First-principles data

HSE06 predicts that In1 Sn1 Ti6 [#187] has a density of states within about 0.2 eV of the Fermi level of 0.521 states/eV per atom. r2SCAN+SOC predicts that Hf1 In1 Te2 [#166] has a density of states within about 0.2 eV of the Fermi level of 0.517 states/eV per atom and a mean Fermi velocity of 5.358 10⁵ m/s. HSE06+D3(BJ) gives monoclinic As2Se3 [P21/c] a calculated smallest direct gap of 2.016 eV. Measurements on As2Se3 (phase not stated) find a smallest direct gap of 2.2 eV (single crystal, optical absorption and photoconduction). SOGGA11 predicts that Nb2W3C2N3 [P3m1] has a density of states within about 0.2 eV of the Fermi level of 0.197 states/eV per atom. HSE06 gives Cs1 I1 O6 Pd1 [#149] a volume of 17.5 Å³/atom. PBEsol+DMFT gives B4 Ti1 Y1 [#51] (periodic 2/2 multilayer) a largest lasting moment of a d shell in the paramagnet of 0.014 μB, a largest instantaneous moment of a d shell of 1.544 μB and a mass enhancement of the quasiparticles of 1.050. r²SCAN gives Ag1 Cu3 Mg1 Sn1 [#160] a formation energy of -0.04 eV/atom. HSE06 gives Gd4 O4 S1 Se1 [#12] a bulk modulus of 116 GPa. r²SCAN predicts that In1 La1 S2 [#160] has a formation energy of -1.62 eV/atom. r2SCAN+rVV10 gives Hf1 Mo1 S3 Te1 [#156] a volume of 21.7 Å³/atom. r2SCAN+rVV10 gives Cl3 Te1 [#8] (under 4 GPa pressure) a volume of 24.6 Å³/atom. LDA gives Co4GaSn3 [Pmmm] (remark: doubtful: it includes the strain energy of another functional's geometry) a formation energy of 0.16 eV/atom. DD-PBE0 predicts that B3 K1 S5 [#1] (under uniaxial strain of -2.4% in the [010] direction) has a calculated smallest direct gap of 4.334 eV. N12 predicts that Al2 N1 P1 [#160] has a lowest optical phonon at the zone centre (negative if imaginary) of 155.8 cm⁻¹. HISS gives CuPdAs [P4/nmm] (on the lattice of RhPdAs) a calculated band gap of 0.00 eV. rev-vdW-DF2 predicts that ReB2-type RuB₂ [#194] has a density of states within about 0.2 eV of the Fermi level of 0.377 states/eV per atom. PBEsol predicts that Mg2Zn3CdSe6 [P1] has a density of 4.691 g/cm³, a mean distance to the nearest neighbour of 2.476 Å, a lattice constant a of 6.705 Å, a lattice constant b of 7.116 Å, a lattice constant c of 7.117 Å and a mean distance from Zn to its 4 nearest neighbours of 2.448 Å. HSE06 gives Ge2STe [Cm] a calculated smallest direct gap of 1.093 eV. rev-vdW-DF2 gives PbZn4Se2Te3 [R3m] (remark: doubtful: the result may owe much to the strain of another method's geometry) a calculated smallest direct gap of 0.451 eV. vdW-DF2 gives Co2 Mo1 Ta1 [#65] a volume of 14.4 Å³/atom. PBEsol+DMFT gives Mg6 Nb1 Pb3 V2 [#12] a largest lasting moment of a d shell in the paramagnet of 3.481 μB and a largest instantaneous moment of a d shell of 3.665 μB. LDA predicts that Hf1 La1 Ni1 [#129] has a density of states within about 0.2 eV of the Fermi level of 0.899 states/eV per atom. rVV10 gives S3 Se3 Ti1 Zr2 [#1] a lowest optical phonon at the zone centre (negative if imaginary) of 59.69 cm⁻¹. PBEsol gives F6 P1 Tl1 [#166] a mean electronic relative permittivity of 2.271, a long-wavelength refractive index (mean over directions) of 1.507, a birefringence (extraordinary less ordinary index) of 0.039 and a lowest optical phonon at the zone centre (negative if imaginary) of 13.35 cm⁻¹.